With ωB97M-V/SMD//B3LYP-D4, we obtain for the fourth transition state in the aqueous oxidation of the Ge-Si bond of Ge(OH)3-SiH3 (a cluster model of SiGe) by peracetic acid with HF (3 further explicit waters, etchant at 1 mol/L, its parts already together, multistep oxidation; at this point: Ge-Si breaks) a Wiberg bond index of the Ge–Si bond to the leaving group of 0.66, an IAO net charge q(Ge) of the central atom of 1.13 e and an IAO charge on the leaving Si of 0.78 e.